With DFT (r2SCAN), we obtain for AlSb (F-43m) at a substitutional Cd doping level of 5.4×10²⁰ cm⁻³ (Al-site dopant fraction x = 3.12%) (periodic dopants (q = 0), undoped r2SCAN+rVV10 cell) (remark: not checked against measurements) a mean lattice strain Δa/a on cell relaxation of 0.136 %, a dopant-induced linear strain normalized to dopant density of 2.54 Å^3 and a computed band gap change due to dopant-induced lattice strain alone of 0.006 eV.
Calculations on vanadium-doped 2H-MoTe$_{2}$ (P63/mmc) at a doping concentration of 1.6×10²¹ cm⁻³ (12.5% of Mo sites) (layered bulk crystal, periodically repeated neutral dopants, lattice parameters fixed at the undoped r2SCAN+rVV10 values) with r2SCAN+rVV10 (remark: not checked against measurements; rough, as the carriers share unlike valleys) yield a mean lattice strain Δa/a on cell relaxation of -0.062 %, a relative change in lattice parameter c on relaxing the cell of -0.643 %, a lattice strain perpendicular to the c axis upon cell relaxation of 0.229 %, a dopant-induced linear strain normalized to dopant density of -0.38 Å^3 and a computed band gap change due to dopant-induced lattice strain alone of -0.040 eV.
Calculations on cubic BN (F-43m) with a 3.12% O fraction on the N sublattice (2.7×10²¹ cm⁻³) (neutral dopants arranged periodically, cell fixed to the undoped r2SCAN cell) with DFT (r2SCAN) (remark: not checked against measurements) yield a mean lattice strain Δa/a on cell relaxation of 0.101 %, a dopant-induced linear strain normalized to dopant density of 0.38 Å^3 and a computed band gap change due to dopant-induced lattice strain alone of -0.004 eV.
With DFT (r2SCAN), we obtain for ZnTe (F-43m) at a substitutional As doping level of 2.8×10²⁰ cm⁻³ (Te-site dopant fraction x = 1.56%) (periodic dopants (q = 0), undoped r2SCAN+rVV10 cell) (remark: not checked against measurements) a mean lattice strain Δa/a on cell relaxation of -0.139 %, a dopant-induced linear strain normalized to dopant density of -5.01 Å^3 and a computed band gap change due to dopant-induced lattice strain alone of 0.021 eV.